Q: What does r²SCAN give for AgPt2Se3 (P-3m1)?
A: The total magnetic moment per atom is 0.00 Bohr magnetons per atom.

Task: estimate the r²SCAN result for Sc7Mg5 (Cm).
Answer: total magnetic moment per atom 0.00 Bohr magnetons per atom

Task: estimate the r²SCAN result for MgCd2Te3 (Cc).
Answer: total magnetic moment per atom 0.00 Bohr magnetons per atom

Task: estimate the HSE06 result for Nd2ZnPtO6 (P2_1/c) (remark: 4f moments left out).
Answer: total magnetic moment per atom 0.00 Bohr magnetons per atom

Q: What does r²SCAN give for HfTi2Mn (Immm)?
A: The total magnetic moment per atom is 0.00 Bohr magnetons per atom.

Q: What does r²SCAN give for Ti6Co7Ga16 (I4/mmm)?
A: The total magnetic moment per atom is 0.09 Bohr magnetons per atom.

Q: What does r²SCAN give for RbAu3Ge2 (Pmmn)?
A: The total magnetic moment per atom is 0.00 Bohr magnetons per atom.

Q: What does r2SCAN+rVV10 give for Ag2PS3 (P21/c)?
A: The total magnetic moment per atom is 0.00 Bohr magnetons per atom.

Task: estimate the r²SCAN result for Sc6Al2O (Fm-3m) (remark: the magnetic order is undecided).
Answer: total magnetic moment per atom 0.00 Bohr magnetons per atom

Task: estimate the r²SCAN result for MnCo5Ga2 (I4/mmm).
Answer: total magnetic moment per atom 1.31 Bohr magnetons per atom

Task: estimate the r2SCAN+rVV10 result for Cu2HfGa (Fm-3m).
Answer: total magnetic moment per atom 0.00 Bohr magnetons per atom

Task: estimate the LDA result for ordered W0.25Mo0.75 (Fm-3m).
Answer: total magnetic moment per atom 0.00 Bohr magnetons per atom

Task: estimate the PBE0 result for Ba7VO2(O2)7 (Cm) (remark: the magnetic order is undecided).
Answer: total magnetic moment per atom 0.04 Bohr magnetons per atom

Task: estimate the r2SCAN+rVV10 result for ordered NaIn0.5Al0.5Te2 (I-4).
Answer: total magnetic moment per atom 0.00 Bohr magnetons per atom

Q: What does r²SCAN give for Ba3(BO3)As (P63/mmc)?
A: The total magnetic moment per atom is 0.00 Bohr magnetons per atom.

Task: estimate the HSE06 result for pavonite (AgBi3S5).
Answer: total magnetic moment per atom 0.00 Bohr magnetons per atom

Task: estimate the r²SCAN result for Sc2GeO2 (I4/mmm).
Answer: total magnetic moment per atom 0.00 Bohr magnetons per atom

Task: estimate the r2SCANh result for Be16Si15CAs16P16 (P1).
Answer: total magnetic moment per atom 0.00 Bohr magnetons per atom

Q: What does r2SCAN+rVV10 give for Ti5CuSb3 (P63/mcm)?
A: The total magnetic moment per atom is 0.00 Bohr magnetons per atom.

Q: What does vdW-DF3-opt2 give for Ge3TeS2 (P3m1)?
A: The total magnetic moment per atom is 0.00 Bohr magnetons per atom.

Task: estimate the HSE06 result for Sr2SiO4 (Pnma).
Answer: total magnetic moment per atom 0.00 Bohr magnetons per atom

Q: What does r²SCAN give for hcp Y (P63/mmc)?
A: The total magnetic moment per atom is 0.69 Bohr magnetons per atom.

Task: estimate the r²SCAN result for K2Cu4S3 (C2/m).
Answer: total magnetic moment per atom 0.00 Bohr magnetons per atom

Task: estimate the HSE06 result for Ti3V2O9 (C2/c).
Answer: total magnetic moment per atom 0.00 Bohr magnetons per atom